Calculated properties

F on S's site next to Se on S's site in 2H-MoS2 (space group P63/mmc) (2H polytype, at the measured lattice, charge +1, atom: Mo with 1 F at 2.21 Å, 4 S at 2.38 to 2.39 Å and 1 Se at 2.51 Å, 2.2 Å from the defect) was studied in HSE06 ΔSCF on r2SCAN geometries (remark: such values missed their lab check, which had only other elements), where its Mo 3d BE shift vs. pristine crystal equals 0.65 eV.